Simulation summary

1. initially clean Si(100)-p(2×2) (asymmetric dimers) with 10.2 Br/nm² added, recoil ejection of SiBr3 from the surface, outward momentum normal to the surface imparted to the entire SiBr3 moiety, attached via 1 Si–Si bond with its Si lying 1.15 Å beneath the topmost atom, 1.18 nm² simulation cell, 0 K: HSE06 on r²SCAN geometries (remark: the same calculation in r2SCAN missed its lab check on differences between elements' cohesive energies) energy to remove a neutral SiBr3 fragment to infinity without any relaxation 2.17 eV